Calculated properties

When gaseous RhCp(vtms)⁺ (doublet, cation of: (cyclopentadienyl)(vinyltrimethylsilane)rhodium) is calculated with ωB97X-D3(BJ), the shortest centre–ligand Rh–C bond distance is 2.120 Å, the max. central atom-ligand distance d(Rh-C) is 2.235 Å and the Cp-Rh-vtms angle is 134 degrees. When the reaction Rh(MeCp)(chd)* → Rh(MeCp)* + chd* on Rh(111) precovered with 7.6 CO per nm² (1.57 nm² cell, chd: 1,3-cyclohexadiene) is calculated with rev-vdW-DF2 (remark: this method missed its lab check on clean surfaces' barriers; the barrier may be too high, as the path starts above the reactants' lowest state; the clean surface's value is doubtful), the coverage-induced shift of the transition-state energy from its clean-surface value, both relative to the gas phase is -0.45 eV. When the reaction Cu(hfac)(cod)* → Cu(CF3C(O)CC(CF3)O)(cod)* + H* on Al/Cu-terminated η2-CuAl(001) (axes b < c < a) (cod: 1,5-cyclooctadiene, hfac: hexafluoroacetylacetonate) is calculated with optB88-vdW//rev-vdW-DF2 (remark: the same calculation in rev-vdW-DF2 missed its lab check; an adsorbed state has a lower form, perhaps behind a barrier; it probably has a faster way to split), the energy barrier for the surface reaction from the adsorbed initial state is 2.53 eV. We ran r2SCAN+rVV10 on the reaction Se-Se + HF → Se-F + H-Se of one molecule with one Se-Se bond in amorphous As2Se3 (at one 2.35 Å bond picked for a low transition state, with the attacked Se bonded to 1 Se and 1 As, and the leaving Se to 1 Se and 1 As at an angle of 92° to the bond, with the molecule beside it, before it reacts) (remark: a learned potential made the glass) and found that its distance of the leaving Se from the Se under attack is 2.36 Å, its distance of the molecule's fluorine atom from the attacked selenium atom is 3.19 Å, its r(F_mol···H_transferred) is 0.96 Å and its Se(leaving)–H(transferred) distance is 3.55 Å. We ran r2SCAN+rVV10 with HSE06 band edges on Ba on Sb's site in orthorhombic Sb2Se3 (space group Pnma) (on the 4c site with 6 Se neighbours at a mean 2.95 Å) (remark: this method missed its lab check) and found that its most positive thermodynamically stable charge state is 1 e and its minimum stable charge state is -1 e. We ran PBEsol ΔSCF on r2SCAN+rVV10 geometries on a C atom (in C2H6Al; bonded to 3 H and Al, and to Mo of the surface) of the adsorbed product of the step AlHMe2 → AlMe2* + H* on bare Mo(110) (coverage 0.89 per nm²) (remark: not checked against measurements; the product may have lower forms) and found that its core-level C 1s binding-energy shift (relative to C bonded to 3 H and Al in gaseous AlHMe2, after adding the adsorbate-free surface's work function) is -1.55 eV. When an O atom (bonded to H, and to 4 Cu of the surface) of intact adsorbed OH on pristine Cu(100) (adsorbed at a surface density of 0.99 × 10¹⁴ per cm²) is calculated with r2SCAN on r2SCAN+rVV10 geometries, the ground-state Bader charge of O is -1.27 e, the net Bader charge of the core-ionized oxygen atom, core-hole charge included is -0.90 e and the screening electrons gained by the adsorbate with the core hole (Bader count, which overstates charge transfer) is 0.46. When an In atom (bonded to 5 O; 3.84 Å from the defect) at an O vacancy holding one H (charge +1; as H on metal; the missing O was bonded to 2 In and 1 Ga; nearest metals Ga at 1.8 Å, In at 2.1 Å, In at 2.6 Å, In at 3.2 Å and In at 3.7 Å) in amorphous oxide with a metal composition of In:Ga:Zn = 3:1:1 is calculated with DFT (r2SCAN) (remark: such values missed their lab check, which had only other elements; a learned potential made the glass), the C_Q (e²qQ/h) of ¹¹⁵In is 252 MHz and the η_Q is 0.48. When the second intermediate in the aqueous cleavage of the Si-O bond of SiF3-OSiH3 (a cluster model of SiO2) by water (2 further explicit waters, in pure water, associative path; at this point: adduct) is calculated with B3LYP-D4/C-PCM, the r(Si–O_leaving) is 1.650 Å. When the reaction Cu(hfac)(vtms)* + H* → Cu(vtms)* + Hhfac* on Al/Cu-terminated θ-CuAl2(101) (Hhfac: hexafluoroacetylacetone (enol), hfac: hexafluoroacetylacetonate, vtms: vinyltrimethylsilane, SiC5H12) is calculated with rev-vdW-DF2 (remark: this method puts whole depositions too far uphill), the reaction energy relative to isolated adsorbed species, without coadsorbate interactions is -0.34 eV. We ran binary-encounter-Bethe (BEB) theory on G0W0 levels//ωB97X-D3(BJ) on gaseous Y(SH) (name: (sulfanyl)yttrium) (remark: not checked against measurements) and found that its total cross section for ionization by electron impact at 50 eV is 11.4 Å², its total cross section for ionization by electron impact at 70 eV is 10.9 Å², its total cross section for ionization by electron impact at 100 eV is 9.86 Å², its total cross section for ionization by electron impact at 200 eV is 7.11 Å², its total cross section for ionization by electron impact at 500 eV is 3.91 Å² and its total cross section for ionization by electron impact at 1000 eV is 2.31 Å². When the aqueous cleavage of the Si-N bond of Si(NHSiH3)(NH2)2-NHSiH3 (a cluster model of silicon nitride) by OH⁻ with N(CH3)4⁺ (3 further explicit waters, etchant at 1 mol/L, its parts already together, associative path) is calculated with LC-ωPBE-D3(BJ)/SMD//B3LYP-D4 (remark: this method missed its lab check; in ωB97M-V/SMD it lies below a neighboring minimum, so is no barrier from that side), the free energy at 25 °C of the third activated complex (cleavage of the Si-N bond) with the separated reactants taken as zero is 43.4 kJ/mol. When a self-supporting film (orientation (110), thickness 1.91 nm) of zirconium disilicide (ZrSi2) (space group Cmcm) (32 atomic layers, symmetric Si termination, as-cut d_12 = 0.37 Å to the subsurface Si layer, T = 300 K, I ∥ [1-10]) is calculated with RPBE on rescaled r2SCAN geometries (remark: not checked against measurements), the ballistic electrical conductance per unit transverse length is 3.88 G₀/nm, the Sharvin conductance per unit area is 0.156 ×10¹⁵ S/m², the ballistic conductance per area normalized to the bulk value is 0.674 and the (σ/τ)/(σ/τ)_bulk at equal constant τ is 0.381. We ran rev-vdW-DF2 on the reaction SiHCl3* → SiHCl2* + Cl* on Si-terminated Mo3Si(110) precovered with 8.9 Si per nm² (1.35 nm² cell) and found that its Si-Cl bond length in the transition state (breaking bond) is 2.25 Å, its ν_imag of the transition state (magnitude, slab frozen) is 26 cm⁻¹, its total net Bader charge of the adsorbed species in the TS geometry is -0.36 e and its ZPE correction to the forward barrier is -0.04 eV. When SiH(CH3)3* dissociation into SiH(CH3)2* and CH3* on Pt(111) is calculated with harmonic transition-state theory on r2SCAN+rVV10//rev-vdW-DF2 (remark: the same calculation in rev-vdW-DF2 missed its lab check on barriers; it probably has a faster way to split), the log10 k_fwd (s⁻¹) at 200 °C is 2.1, the log10 k_fwd (s⁻¹) at 300 °C is 3.8, the log10 k_fwd (s⁻¹) at 400 °C is 5.0, the log10 of the backward rate constant in site⁻¹ s⁻¹ at 300 °C and unit coverages is -6.1 and the log10 of the probability of reaction per surface impingement from the gas at 300 °C is -5.8. When C transport along the coincidence interface of Cu(111) with α-Al2O3(0001), Al-terminated (13:4 heterointerface supercell, azimuthal angle 13.9°, misfit strain of -4.2% and -4.2% accommodated in Al2O3) is calculated with DFT (PBEsol) (remark: the same calculation in r2SCAN missed its lab check; an idealized interface; the cell's two interfaces act on each other across the thin layer), the activation energy for migration of interstitial C along [-101] is 0.64 eV and the activation energy for migration of interstitial C along [1-21] is 0.64 eV. We ran rev-vdW-DF2 on an ordered monolayer of the thiol C12H10S (R-SH → RS* + H*, R = biphenyl-4-yl, H* on a surface anion) on bare ZnO(10-10) in the wurtzite structure (coverage 2.98 molecules nm⁻², 1 per surface cell) (remark: this kind of calculation missed its lab check; such changes were mostly too negative) and found that its coating-induced work function change Δφ from the vacuum level shift under flat-band conditions is -0.71 eV. We ran ωB97X-D3(BJ) on the gas-phase SiH2Br2···AlH3 adduct formed prior to ligand exchange to SiH3Br and AlH2Br (spin multiplicity 1) and found that its entropy relative to the separated reactants at 298 K and 1 bar is -131.5 J/(mol K) and its net Hirshfeld charge on the first reactant moiety is 0.19 e. When the point defect Se(O) in monoclinic zirconium(IV) oxide (charge +1, spin 1/2, on the O site with 3 Zr at a mean 2.09 Å, about C1 symmetry, nucleus: Se with 2 O at 2.42 to 2.58 Å and 4 Zr at 2.52 to 2.95 Å, part of the defect and with the most spin) is calculated with hybrid DFT (HSE06) (remark: this charge is never the stable one), the integrated spin magnetization in the atom's Voronoi volume is 0.538 electrons, the local s-channel spin population (PAW-sphere projection) is 0.008 electrons, the PAW-sphere p spin population of the atom is 0.381 electrons and the d-orbital spin population in the atom's PAW sphere is 0.005 electrons. When the gas-phase abstraction Ta((CH3)3CN)(N(CH3)2)3 + CH3 → Ta((CH3)3CN)(CH3NCH2)(N(CH3)2)2 + CH4 is calculated with ωB97X-D3(BJ), the entropy of reaction at 298 K and 1 bar is 11.2 J/(mol K) and the zero-point vibrational energy contribution to the heat of reaction is 2.6 kJ/mol. When the reaction Si-C + CH3OH → Si-OCH3 + H-C of one molecule with one Si-C bond in hydrogenated amorphous silicon-carbon alloy (a-SiC:H) with 42 at.% H (model composition Si40C44H60) (product state of a bond of 1.86 Å taken as typical, attacked Si having 1 H and 3 C neighbours, leaving C having 4 Si neighbours at 95°, 104° and 109° from the bond) is calculated with r2SCAN+rVV10 (remark: the glass is a bond-switching model), the atoms-in-molecules (AIM) charge on the Si undergoing attack is 2.85 e, the net atomic charge of the leaving C from Bader analysis is -1.93 e, the AIM charge on the oxygen atom from the reactant molecule is -1.42 e and the transferred-H Bader charge is -0.09 e. When the recoil ejection of WF from the surface of initially clean W(110) surface with F at a coverage of 4.7 × 10¹⁴ cm⁻² (recoil of 11.75 eV along the outward normal given to the entire WF group with the ligands it shares with neighbours, 10 W–W, 1 W–F and 1 F–W surface bonds, W 1.52 Å beneath the top atom, cell area 0.85 nm², 0 K, one trajectory) is calculated with r2SCAN molecular dynamics, the max atomic displacement (slab atoms, at the time of WF escape) is 0.29 Å. We ran hybrid DFT (HSE06) on an Al atom (bonded to 5 O at 1.80 to 2.08 Å; 1.9 Å from the defect's centre; 2.9 Å into the amorphous Al2O3 from the interface at the Ga face (0001) of Al0.25Ga0.75N) at an O vacancy (charge 0; 3.0 Å into the amorphous Al2O3 from the interface at the Ga face (0001) of Al0.25Ga0.75N) in a stack of Al0.25Ga0.75N(0001) with an overlayer of Al2O3 (remark: one small model of the interface; the glass has partly ordered) and found that its IAO partial charge on Al in the ground state is 1.01 e. When Al(Si)–F(O) in hafnium(IV) silicate (HfSiO4) (space group I41/amd) (charge +1, spin 1/2, about C1 symmetry, nucleus: Si with 4 O at 1.63 Å, 3.28 Å from the atom with the most spin) is calculated with DD-PBE0 on HSE06 geometries (remark: the isotropic part lacks core polarization), the ²⁹Si isotropic hyperfine coupling constant is 2.08 MHz and the ²⁹Si anisotropic HFCC A_aniso (A∥ = A_iso + 2A_aniso) is -0.33 MHz.